DFT results

compound  symmetry  system  functional  result
gallium aluminum nitride GaAlN2  R3m  [1-100] axis strained uniaxially by +0.5%  DFT-PBEsol  a 3.151 Å; c-axis length 15.37 Å; ρ 4.718 g/cm3; mean nearest-neighbour (NN) spacing 1.907 Å; minimum first-shell coordination distance d_min of N 1.889 Å; maximum first-shell bond length around nitrogen 1.959 Å
Cu3Au-type NaPb3  -  -  PBE+D3(BJ)  lowest zone-center optical phonon frequency (negative if imaginary) 52.09 1/cm
intermetallic TaMo3  P4/mmm  -  DFT (r2SCAN)  basal-plane ρ_e-ph at 300 K 4.577 μΩ-cm; phonon-limited electrical resistivity ρ_c at 300 K 4.527 μΩ-cm; electron-phonon coupling constant λ 0.249; electron mean free path (EMFP) at 300 K 18.95 nm
strontium silicide SrSi  Cmcm  -  DFT-PBEsol  bulk modulus 47 GPa